Calculated properties

ordered Sc0.6In0.4N, thin (100)-oriented layer, about 9 Å thick ({211} on the underlying cubic axes), with Al for the outermost Sc by PBEsol => valence band maximum below the vacuum level 4.6 eV
α-Li2O, (111) face, 13.4 Å film by PBEsol+D3 => valence band maximum below the vacuum level 3.9 eV